Calculated properties

Fe8Ga (space group R-3), (3-2-12) surface
functional: r²SCAN
surface energy: 2.50 J m⁻²

CaAl₃SiN₅(301) (space group P2₁)
functional: r²SCAN
surface energy: 1.88 J m⁻²

NaLi₆Pb₈Cl₂₄(011̄) (space group P1̄)
functional: r²SCAN
remark: perhaps lowered by a distortion
surface energy: 0.18 J m⁻²

Mg₃Se₂S(116) (space group I4̄m2)
functional: r²SCAN+rVV10
surface energy: 0.67 J m⁻²

Cs2PbTe2 (space group P-1), (111) surface
functional: r²SCAN
surface energy: 0.12 J m⁻²

Bi₃Se₂S₂(110) (space group C2/m)
functional: r²SCAN+rVV10
surface energy: 0.15 J m⁻²

CuNi₂Te₂(001) (space group Pmm2), spin polarisation off
functional: r²SCAN
surface energy: 0.32 J m⁻²

Hf₂Sb(114) (space group I4/mmm)
functional: GGA-PBEsol
surface energy: 1.44 J m⁻²

Ni₈PdPt₃Ir₄O₃₂(010) (space group Pmmm)
functional: r²SCAN
surface energy: 0.68 J m⁻²

Pt (platinum) (space group Fm3̄m), (110) slab
functional: r²SCAN
surface energy: 1.90 J m⁻²
measured: Pt (Fm-3m): mean surface energy = 2.28 J/m² (at the melting point)

Ir₂FeAl(331) (space group Fm3̄m)
functional: r²SCAN
surface energy: 2.49 J m⁻²

In₂SnBi(101) (space group P4mm)
functional: r²SCAN+rVV10
remark: perhaps lowered by a distortion
surface energy: 0.47 J m⁻²

Sb7Te (space group R3m), (10-11) surface
functional: r²SCAN+D4
surface energy: 0.35 J m⁻²

orthorhombic calcium metagermanate perovskite(021)
functional: r²SCAN
surface energy: 1.28 J m⁻²

Fe₃CoAlSi₃(112̄3) (space group R3)
functional: r²SCAN
surface energy: 2.08 J m⁻²

Ag₄₇SbS₂₄(120) (space group Amm2)
functional: r²SCAN
surface energy: 0.32 J m⁻²

LiSiB (space group Pnma), (100) surface
functional: r²SCAN
surface energy: 0.70 J m⁻²

Ta₂Nb₃C₄(101) (space group C2/m)
functional: r²SCAN
surface energy: 2.09 J m⁻²

BiSbS₄(130) (space group Cmc2₁)
functional: r²SCAN+rVV10
surface energy: 0.44 J m⁻²

Ti2TaO2N (space group P-6m2), (11-21) surface
functional: r²SCAN
surface energy: 2.08 J m⁻²

TiFeCo2 (space group P4/mmm), (110) surface
functional: r²SCAN
surface energy: 2.40 J m⁻²

Mg₅Ag₄Ga₂(110) (space group Pbam)
functional: r²SCAN
surface energy: 0.88 J m⁻²

AcCuSb₂(116) (space group I4/mmm)
functional: GGA-PBEsol
surface energy: 0.87 J m⁻²

Na₂CrGe₈Te₁₁(201̄) (space group P1)
functional: r²SCAN
surface energy: 0.21 J m⁻²